PBEsol gives the band of the O-H stretch of OH bonded to Si (one mode per cell) at the reacting site before the step O-SiMe3* + MoO2Cl2 → O-MoO2Cl* + SiMe3Cl (earlier: SiMe3(NMe2) binds at O-H and loses NMe2 as HNMe2) on α-cristobalite SiO2(101) surface with 4.9 single silanol groups per nm² (1.6 nm² cell) (remark: such values missed their lab check in r2SCAN+rVV10) a harmonic wavenumber of 3651 cm-1.